First-principles data

Task: estimate the r2SCAN meta-GGA result for Ge substituting for B in RbMgBO3 [P63/mmc] (1 in 6).
Answer: M_tot per cell 1 μB and highest spin moment of any atom 0.325 μB